Within DFT-r2SCAN, orthorhombic Fe4Ni3Si (space group Immm) is found to have a reflectivity (450 nm) of 56 %, a reflectivity (550 nm) of 58 %, a reflectivity (633 nm) of 60 % and a reflectivity (650 nm) of 60 %. MgIrGe (space group P-62m) was studied in DFT-r2SCAN, where its reflectivity (450 nm) equals 47 %, its reflectivity (550 nm) equals 59 %, its reflectivity (633 nm) equals 55 % and its reflectivity (650 nm) equals 54 %. Within DFT-r2SCAN, rhombohedral SrNiSn2 (space group R-3m) is found to have a reflectivity (450 nm) of 41 %, a reflectivity (550 nm) of 37 %, a reflectivity (633 nm) of 42 % and a reflectivity (650 nm) of 43 %. Within DFT-r2SCAN, ScHfAg (space group Cmcm) is found to have a reflectivity (450 nm) of 55 %, a reflectivity (550 nm) of 53 %, a reflectivity (633 nm) of 54 % and a reflectivity (650 nm) of 53 %.